Calculated properties

[r2SCAN+rVV10] Bi1 La5 Se4 [Immm, no. 71]: density of electronic states at εF = 0.56 per eV per atom
[DFT-HSE06] C2H3CuO2 [P2_1/m, no. 11]: calculated Eg (direct) = 3.24 eV, calculated Eg (with SOC) = 2.77 eV
[r2SCAN+rVV10] Am1 Cl4 Cs3 O2 [C2/c, no. 15]: heat of formation = -2.4 eV per atom
[DFT-r2SCAN] Ag1 Au1 Ca1 [Imm2, no. 44]: free-carrier plasma energy without interband screening = 5.07 eV, lowest unscreened intraband plasma energy over electric-field directions = 4.46 eV, lowest plasmon energy = 8.42 eV, −ε1/ε2 at 633 nm = 0.59, solar absorptance αs (opaque) = 34 %, luminous transmittance of a 10 nm thick film = 34 %
[DFT-r2SCAN] LaPd3As2 [C2/m]: ωp = 2.37 eV, root mean square (RMS) electron velocity on the Fermi surface = 3.08 ×10⁵ m/s, λ × ρ0 = 28.9 ×10⁻¹⁶ Ω m², minimum plasma frequency = 1.67 eV, ωp,max = 2.90 eV, figure of merit ρλ along the optimal transport axis = 20.7 ×10⁻¹⁶ Ω m²
[DFT-r2SCAN] Ba3 N4 Si2 [Imma, no. 74]: average Bader volume of Ba = 32.0 Å3, average Bader volume of Si = 3.3 Å3, average Bader volume of N = 17.4 Å3
[DFT-r2SCAN] Cr4 V5 Zn1 [P4/mmm, no. 123]: occupation n_3d per V atom = 3.9, occupied V 3d band centre relative to EF = -1.60 eV, occupation n_3d per Cr atom = 5.2, occupied Cr 3d band centre relative to EF = -1.66 eV, occupation n_3d per Zn atom = 9.9, occupied Zn 3d band centre relative to EF = -7.23 eV
[DFT-HSE06] Ba4 Cu2 O9 Sc2 [Fmmm, no. 69]: max. abs. magnetic moment per Cu atom (within atomic spheres) = 0.55 μ_B
[r2SCAN+rVV10] Br1 O1 Tl1 [Pmmn, no. 59]: principal EFG component Vzz at the Tl site = -11.8 ×10²¹ V/m², electric field gradient asymmetry η at the thallium nucleus = 0.63, principal EFG component Vzz at the Br site = -29.1 ×10²¹ V/m², electric field gradient asymmetry η at the bromine nucleus = 0.00, Br NQCC (absolute value) = 217 MHz, highest NQR transition frequency for Br = 108 MHz
[DFT-r2SCAN] Mg3Ni2RhIn3 [P-62m]: density of electronic states at εF = 0.45 per eV per atom
[DFT-r2SCAN] Co1 H4 Yb1 [Cmcm, no. 63]: net magnetization = 0.24 T, spin polarisation P(EF) = 100 %
[DFT-r2SCAN] Li4RaN2 [I41/amd]: volume per atom = 15 Å³ per atom
[DFT-r2SCAN] Al2 Cr1 Zn1 [I-4m2, no. 119]: average imaginary part of the interband relative permittivity (800–2500 nm) = 34
[DFT-r2SCAN] Ba3 O9 Sc4 [R-3m, no. 166]: energy spacing of the two uppermost valence bands = 0.10 eV
[r2SCAN+rVV10] Ba1 Bi2 Zr1 [R-3m, no. 166]: Ba 5d PDOS at EF (states/eV/Ba atom) = 0.17, Zr 4d PDOS at EF (states/eV/Zr atom) = 0.33, Bi 6s PDOS at EF (states/eV/Bi atom) = 0.001, Bi 6p PDOS at EF (states/eV/Bi atom) = 0.13
[DFT-r2SCAN] Ba3 Cu4 Si4 [C2/m, no. 12]: average Bader volume of Ba = 26.0 Å3, average Bader volume of Cu = 18.2 Å3, average Bader volume of Si = 23.7 Å3